With HSE, we obtain for a neutral missing niobium atom (site 1 of 2) in Nb-Mo-Sn compound Nb₅MoSn₂ in P4̄m2 (32-atom supercell, elemental reference states) (remark: doubtful: it includes the strain energy of another functional's geometry) a defect formation energy of 3.15 eV. With PET-OMAD-S (machine-learned potential), we obtain for a neutral missing phosphorus atom (next to 1 Al and 3 Ga) in Ga₄AlP₃Sb₂ in Cm (30-atom supercell, elemental reference states) a defect formation energy of 3.11 eV.